compound & case & method & remark & result \\
\hline
Cu2O(100) with 5.6 bridging OH per nm² (a model of copper's native oxide) & reaction O-H* + AlMe2(OiPr) → O-AlMe2* + iPrOH (AlMe2(OiPr) = isopropoxodimethylaluminium), 1.43 nm² cell & r²SCAN+rVV10 & - & d$_{TS}$(H–O) of the bond formed in the reaction 1.27 Å; d$_{TS}$(Al–O) of the bond formed in the reaction 1.88 Å; d$_{TS}$(O–H) of the bond cleaved in the reaction 1.19 Å; d$_{TS}$(Al–O) of the bond cleaved in the reaction 1.85 Å; lower bound on the saddle-point imaginary frequency 1002 cm^-1; zero-point correction to the TS energy referenced to the separated reactants -0.06 eV \\
methyl-terminated amorphous SiO$_2$ with residual OH (2.8 Si-CH$_3$ and 1.4 OH per nm²), a model of SiOCH & reaction OH* + BuCCH → C6H9* + H2O (BuCCH = 1-hexyne), A = 1.45 nm² per cell & r²SCAN+rVV10 & one patch of a glass that a learned potential made; the slab may have a lower form & d$_{TS}$(H–O) of the bond formed in the reaction 1.38 Å; d$_{TS}$(Si–C) of the bond formed in the reaction 2.09 Å; d$_{TS}$(C–H) of the bond cleaved in the reaction 1.23 Å; d$_{TS}$(Si–O) of the bond cleaved in the reaction 1.79 Å; lower bound on the saddle-point imaginary frequency 598 cm^-1 \\
amorphous Ta$_2$O$_5$ with 4.7 OH per 100 Å² of surface & reaction O-H* + Si(nPr)(OMe)3 → O-Si(nPr)(OMe)2* + MeOH (Si(nPr)(OMe)3 = trimethoxy(propyl)silane), A = 1.27 nm² per cell & r²SCAN+rVV10 & one patch of a glass that a learned potential made; the saddle may be that of another motion; the slab has a lower form & d$_{TS}$(H–O) of the bond formed in the reaction 1.05 Å; d$_{TS}$(Si–O) of the bond formed in the reaction 1.84 Å; d$_{TS}$(O–H) of the bond cleaved in the reaction 1.42 Å; d$_{TS}$(Si–O) of the bond cleaved in the reaction 1.90 Å; lower bound on the saddle-point imaginary frequency 43 cm^-1; zero-point correction to the TS energy referenced to the separated reactants 0.05 eV \\
amorphous Al$_2$O$_3$ with 7.2 OH per 100 Å² of surface & reaction C4H10O3P* + H2 → BuPO3H2 + H* at a full inhibitor layer of butylphosphonic acid (bound by BuPO3H2 + OH* → PC4H10O3* + H2O; 5.4 per nm²), A = 1.11 nm² per cell & r²SCAN+rVV10 & one patch of a glass that a learned potential made; the reference surface relaxed to a lower form; the slab has a lower form & d$_{TS}$(H–O) of the bond formed in the reaction 1.18 Å; d$_{TS}$(H–Al) of the bond formed in the reaction 1.69 Å; H-H separation in the transition state, bond broken in the reaction 1.05 Å; O-Al interatomic distance at the TS geometry (shorter of two bonds broken in the reaction) 1.79 Å; oxygen–aluminum distance in the transition state for the longer of the two such bonds broken in the reaction 2.17 Å; lower bound on the saddle-point imaginary frequency 659 cm^-1 \\
amorphous HfO2 with 6.7 OH per nm² & reaction C4H10O3P* + H2O → BuPO3H2 + OH* at a full inhibitor layer of butylphosphonic acid (bound by BuPO3H2 + OH* → PC4H10O3* + H2O; 3.3 per nm²), 1.19 nm² cell & r²SCAN+rVV10 & one patch of a glass that a learned potential made; the saddle may be that of another motion & d$_{TS}$(H–O) of the bond formed in the reaction 0.98 Å; d$_{TS}$(O–Hf) of the bond formed in the reaction 1.98 Å; d$_{TS}$(O–H) of the bond cleaved in the reaction 2.80 Å; O-Hf interatomic distance at the TS geometry (shorter of two bonds broken in the reaction) 2.42 Å; oxygen–hafnium distance in the transition state for the longer of the two such bonds broken in the reaction 3.73 Å; lower bound on the saddle-point imaginary frequency 388 cm^-1 \\
amorphous Si$_3$N$_4$ (4.3 NH$_2$ and 4.3 NH per nm²) with MoOF$_4$ chemisorbed at a surface N-H site as N-MoOF$_3$* after loss of HF & reaction MoOF3* + H2 → MoHF3(OH)*, A = 1.16 nm² per cell & r²SCAN+rVV10 & one patch of a glass that a learned potential made; the slab has a lower form & d$_{TS}$(H–O) of the bond formed in the reaction 1.21 Å; d$_{TS}$(Mo–H) of the bond formed in the reaction 1.90 Å; H-H separation in the transition state, bond broken in the reaction 1.04 Å; lower bound on the saddle-point imaginary frequency 1454 cm^-1 \\
TiN(111) covered by a complete O layer continuing the N sublattice, with H on one third of the O atoms & reaction O-H* + MoOF4 → O-MoF4(OH)*, A = 0.93 nm² per cell & r²SCAN+rVV10 & - & d$_{TS}$(H–O) of the bond formed in the reaction 1.22 Å; d$_{TS}$(Mo–O) of the bond formed in the reaction 2.31 Å; d$_{TS}$(O–H) of the bond cleaved in the reaction 1.17 Å; lower bound on the saddle-point imaginary frequency 777 cm^-1 \\
Si(100)-(2×1):H with one H per dimer atom & reaction Si-H* + RuO4 → Si-(RuO4·H)*, A = 1.18 nm² per cell & r²SCAN+rVV10 & - & d$_{TS}$(H–O) of the bond formed in the reaction 1.94 Å; d$_{TS}$(O–Si) of the bond formed in the reaction 2.24 Å; d$_{TS}$(Si–H) of the bond cleaved in the reaction 1.52 Å; lower bound on the saddle-point imaginary frequency 118 cm^-1 \\
wurtzite CoO(0001) with 5.7 bridging OH per nm² (a model of native cobalt oxide) & reaction C5H7O2* + H2 → Hacac + H* at a full inhibitor layer of acetylacetone (enol) (bound by Hacac + OH* → C5H7O2* + H2O; 2.8 per nm²), A = 1.40 nm² per cell & r²SCAN+rVV10 & - & d$_{TS}$(H–O) of the bond formed in the reaction 1.22 Å; d$_{TS}$(H–Co) of the bond formed in the reaction 1.66 Å; H-H separation in the transition state, bond broken in the reaction 1.00 Å; smallest of the 3 scissile oxygen–cobalt bond distances at the transition state 2.05 Å; longest oxygen–cobalt distance in the transition state among the 3 such bonds broken in the reaction 3.53 Å; lower bound on the saddle-point imaginary frequency 583 cm^-1 \\
Mo(110), with half a layer of O in threefold hollows (2×1) & reaction H2 → H* + H* (with one H going to the surface's O), 1.12 nm² cell & r²SCAN+rVV10 & - & d$_{TS}$(H–O) of the bond formed in the reaction 1.24 Å; H-H separation in the transition state, bond broken in the reaction 1.05 Å; lower bound on the saddle-point imaginary frequency 1285 cm^-1 \\
hydroxylated monoclinic ZrO2(-111), with 4.5 bridging OH per nm², carrying the product of O-H* + RuO4 → O-RuO3(OH)* & reaction RuO3(OH)* + H2 → (RuO3(OH)·H2)* (with its H-H bond parted), 1.33 nm² cell & r²SCAN+rVV10 & - & H-O distance at the transition state (a bond that the reaction forms, shorter of two) 1.71 Å; H-O distance at the transition state (a bond that the reaction forms, longer of two) 1.72 Å; H-H separation in the transition state, bond broken in the reaction 0.80 Å; lower bound on the saddle-point imaginary frequency 530 cm^-1; zero-point correction to the TS energy referenced to the separated reactants 0.10 eV \\
clean (111) facet of Cu & reaction C4H10O3P* + H2O → BuPO3H2 + OH* at a full inhibitor layer of butylphosphonic acid (bound by BuPO3H2 → PC4H10O3* + ½ H2; 5.4 per nm²), A = 1.48 nm² per cell & r²SCAN+rVV10 & other bonds change too & d$_{TS}$(H–O) of the bond formed in the reaction 1.00 Å; d$_{TS}$(O–H) of the bond cleaved in the reaction 1.68 Å; smallest of the 4 scissile oxygen–copper bond distances at the transition state 2.11 Å; longest oxygen–copper distance in the transition state among the 4 such bonds broken in the reaction 2.47 Å; lower bound on the saddle-point imaginary frequency 163 cm^-1; zero-point correction to the TS energy referenced to the separated reactants 0.02 eV \\